Computed values

Task: estimate the DFT-r2SCAN result for Ca2RhZn3 (space group #194).
Answer: heat of formation -0.44 eV per atom

Task: estimate the DFT-r2SCAN result for Cs3NdMo3O12 (space group #62).
Answer: heat of formation -2.50 eV per atom

Task: estimate the DFT-r2SCAN result for ScVZn4 (space group #216).
Answer: heat of formation -0.30 eV per atom

Task: estimate the r2SCAN+U result for ScWO4 (space group #65).
Answer: heat of formation -2.92 eV per atom

Task: estimate the DFT-r2SCAN result for Pr2HfS5 (space group Pnma).
Answer: heat of formation -2.19 eV per atom

Q: What does r2SCAN+rVV10 give for C10H16N6O4S (space group #2)?
A: The heat of formation is -0.38 eV per atom.

Q: What does DFT-r2SCAN give for Na2Sr3NpO6 (space group #12)?
A: The heat of formation is -2.79 eV per atom.

Task: estimate the DFT-r2SCAN result for Ba2MnZrS6 (space group #14).
Answer: heat of formation -1.72 eV per atom